Calculations on GaEt3 adsorbed on bare In0.5Ga0.5As(110) (adsorbed as the whole molecule, 0.69 per square nanometre) with r²SCAN+rVV10 (remark: this method missed its lab check; the alloy is an ordered stand-in) yield an energy of adsorption, negative when adsorption is favorable of -1.36 eV.
With DD-r²SCAN, we obtain for a pair made of substitutional aluminum and substitutional nitrogen in diamond (carbon) (lowest-energy structure taken separately for each charge) a minimum eigenvalue of the elastic dipole tensor P(q = +1), electron chemical potential at the VBM (positive for a defect that expands the host) of 22.5 eV, an intermediate principal double-force moment of the defect (elastic dipole, positive = expansive), charge +1, Fermi level at the top of the valence band of 28.7 eV and a maximum principal elastic dipole, charge +1, EF − E_VBM = 0 (positive for expansion) of 31.2 eV.
With hybrid DFT (HSE06), we obtain for a pair made of a hafnium dopant on a germanium site and a missing germanium atom in rutile germanium(IV) oxide (P42/mnm) (at the energy minimum of the migration path) (remark: a rival form or path lies close; not checked against measurements) a minimum eigenvalue of the elastic dipole tensor P(q = -4), electron chemical potential at the VBM (positive for a defect that expands the host) of 22.2 eV, an intermediate principal double-force moment of the defect (elastic dipole, positive = expansive), charge -4, Fermi level at the top of the valence band of 33.0 eV and a maximum principal elastic dipole, charge -4, EF − E_VBM = 0 (positive for expansion) of 36.2 eV.
Calculations on a pair made of a fluorine dopant on an oxygen site and a zinc dopant on a gallium site in beta-gallium sesquioxide (lowest-energy structure taken separately for each charge) with DD-r²SCAN (remark: the supercell may bias an open shell's anisotropy; not checked against measurements) yield a slope of defect formation energy vs. (001) biaxial tensile strain, charge state +1, Fermi level at VBM of -101 meV/% and a strain sensitivity of the charged-state formation energy at the VBM, q = +1, uniaxial tensile stress along [100], signed per unit tensile strain of -35 meV/%.
Calculations on gaseous RhCl3(CO)2 with ωB97X-D3(BJ) yield a magnitude of the dipole moment of 4.18 D.
With r²SCAN with a full core hole, we obtain for an O atom (neighbours Ga at 1.86 Å (which has 4 O), Ga at 1.98 Å (5 O), In at 2.18 Å (6 O), In at 2.26 Å (5 O); 3.97 Å from the defect) at an O vacancy (charge 0; the missing O was bonded to 2 In and 1 Ga; nearest metals In at 1.7 Å, In at 1.9 Å, Ga at 2.6 Å, Ga at 3.1 Å and Ga at 3.4 Å) in amorphous multicomponent oxide with In, Ga and Zn cations in a mole ratio of 3:2:1 (1 eV broadening applied, energy calibrant: measured ZnO peak) (remark: such values missed their lab check; a learned potential made the glass) an oxygen K-edge XAS onset (0.25 Mb cross-section threshold) of 532.74 eV, a center of gravity of the O K-edge absorption from 528 to 548 eV of 538.82 eV, an energy of the 1st of 3 peaks in the oxygen K-edge X-ray absorption spectrum of 534.9 eV, a hν at the 2nd of 3 O K-edge absorption maxima of 539.0 eV and an energy of the 3rd of 3 absorption maxima at the oxygen K edge of 540.4 eV.
With rev-vdW-DF2, we obtain for the reaction Ru(CO)4(g) + Al(CH3)3(g) → RuAl(s) + 3/2 C2H6(g) + 4 CO(g) (remark: this method missed its lab check, putting depositions too far uphill) an electronic energy change of the reaction, ΔE of -0.22 eV, a Gibbs free energy of reaction at 200 °C and 1 bar partial pressure of each gas of -2.16 eV, a Gibbs free energy of reaction at 300 °C and 1 bar partial pressure of each gas of -2.54 eV and a Gibbs free energy of reaction at 400 °C and 1 bar partial pressure of each gas of -2.92 eV.
Calculations on Ta(NtBu)(NEt2)3 adsorbed on Si(100)-(2×1), with one NH2 and one H on each dimer, and every NH2 on the same side of the row (adsorbed as the whole molecule, 0.42 per square nanometre) with RPBE-D3//r²SCAN+rVV10 (remark: not checked against measurements) yield an energy of adsorption, negative when adsorption is favorable of -0.85 eV.
Calculations on the reaction B-O-H* + ZrCl4 → B-O-ZrCl3* + HCl (next cycle's ligand exchange; following O-H* + BCl3 → O-BCl2* + HCl and then O-BCl2* + H2O → O-BCl(OH)* + HCl and then O-BCl(OH)* + H2O → O-B(OH)2* + HCl; the grafted B is bonded to one O of the surface) on low-cristobalite SiO2(101) carrying 4.9 single (Q³) SiOH groups per 100 Å² (computational cell spanning 1.63 nm^2) with HSE06-D3(BJ)//r²SCAN+rVV10 (remark: r2SCAN+rVV10 missed its lab check on barriers) yield an E(TS) − E(adsorbed reactants) of 0.81 eV, a transition-state energy relative to the separated reactants of -0.36 eV, a reverse energy barrier from the product state before desorption of 0.32 eV and an overall energy barrier including desorption (largest rise from any state to a subsequent one) of 1.03 eV.
With harmonic transition-state theory on rev-vdW-DF2, we obtain for the reaction Rh(acac)(cod)* → Rh(cod)* + acac* on Rh(111) precovered with 5.1 O per nm² (1.57 nm² cell, acac: acetylacetonate, cod: 1,5-cyclooctadiene) (remark: this method missed its lab check on clean surfaces' barriers; DFT didn't follow the whole path; may be too fast, as any rise to the separated fragments isn't counted) a decadic logarithm of the forward rate coefficient in s⁻¹ at 200 °C of 10.8, a decadic logarithm of the forward rate coefficient in s⁻¹ at 300 °C of 11.5, a decadic logarithm of the forward rate coefficient in s⁻¹ at 400 °C of 12.0 and a log10 of the reactive sticking coefficient at 300 °C, neglecting site blocking by the layer of 0.0.
With DD-RSH-CAM, we obtain for interstitial Cl in InAl7N8 (Cm) (an ordered alloy) (remark: a lower state may be missing; not converged with the cell's size; this method missed its lab check) an E(1+/1−) - E_VBM of 3.74 eV and an E_CBM - E(1+/1−) of 1.48 eV.
Calculations on a Zn atom (bonded to 4 O at 1.92 to 2.04 Å) (the lower in coupling of 2 such) in amorphous InZnO_x (In/Zn = 1/2) (defect-free, melt-quenched sample 7) with HSE06 on r²SCAN geometries (remark: such values missed their lab check; a learned potential made the glass) yield a ⁶⁷Zn C_Q of 9.5 MHz.
With BEEF-vdW on rev-vdW-DF2 geometries, we obtain for an ordered monolayer of the carboxylic acid C9H18O2 (R-COOH → RCOO* + H*, R = octyl, H* on a surface anion) on pristine α-Al2O3(1-102) (2.74 × 10¹⁴ molecules/cm², 2 per cell) (remark: this kind of calculation missed its lab check; such changes were mostly too negative) a work function change upon coating (vacuum level shift, no band bending) of -0.93 eV.
Calculations on the bond scission step NiCl2* → NiCl* + Cl* on the Ni/Si-terminated (111) facet of NiSi decorated with Ni adatoms at 7.8 nm⁻² (periodic surface cell of 1.16 square nanometres) with r²SCAN+rVV10//rev-vdW-DF2 (remark: the same calculation in rev-vdW-DF2 missed its lab check on clean surfaces' barriers; it may split as it lands; the barrier may be too high, as the path starts above the reactants' lowest state; the saddle has no imaginary mode on a rigid slab) yield an activation barrier relative to the adsorbed reactant of 0.23 eV.
With RPBE//r²SCAN+rVV10, we obtain for the reaction Ga* + 3 F* + NH3(g) → Ga vacancy + GaF2(NH2)(g) + HF(g) at a top Ga atom (originally bonded to 5 F) on fivefold site of GaF3(01-12) (in-plane supercell area: 2.01 nm2) (remark: r2SCAN+rVV10 missed its lab check on which materials etch) an overall reaction energy per removed atom of 2.57 eV.
With RPBE on r²SCAN geometries, we obtain for La migration by the vacancy mechanism in ZrN (Fm-3m) (on Zr's site, paired with a vacancy of Zr) (remark: not checked against measurements) a vacancy–solute binding energy, positive for attraction of 0.05 eV.